formula, space group, case, theory, remark, result
bixbyite In2O3, Ia-3, "oxygen–silicon defect pair (O_i–Si_In), charge 0, spin 1/2, on the In site with 6 O at a mean 2.19 Å, about C1 symmetry, nucleus: In with 6 O at 2.07 to 2.28 Å, 2.07 Å from the atom with the most spin", DD-PBE0 on HSE06 geometries, this charge is never the stable one, e²Qq/h of ¹¹⁵In 160 MHz; spin-up minus spin-down electron count in the atom's Voronoi cell -0.005 electrons
InGaZnO4, P2/m, "Cr on Ga's site, Ga and Zn ordered in rows, charge +1, spin 1, about Cs symmetry, nucleus: In with 6 O at 2.16 to 2.27 Å, 3.61 Å from the atom with the most spin", DFT-HSE06, -, e²Qq/h of ¹¹⁵In 210 MHz; EFG asymmetry (V_xx − V_yy)/V_zz 0.52; spin-up minus spin-down electron count in the atom's Voronoi cell 0.003 electrons; atomic s spin population ρ_s (PAW sphere) 0.001 electrons; l = 1 component of the spin population in the atom's PAW sphere 0.002 electrons